At the rev-vdW-DF2 level, the reaction Pt(CH3C(O)CHC(CH2)O)* → Pt* + CH3C(O)CHC(CH2)O* on Pt(111) (remark: this method missed its lab check) shows an activation barrier from the adsorbed reactant of 0.97 eV.

According to r2SCAN+rVV10, a wurtzite-phase GaN(0001) layer between two tungsten (110) contacts held at the same potential (8 cation planes thick, bcc W strained to fit the film, single domain) (remark: not checked against measurements) has a lower principal strain of the electrode to fit the film (positive if tensile) of 0.9 % and a higher principal strain of the electrode to fit the film (positive if tensile) of 3.0 %.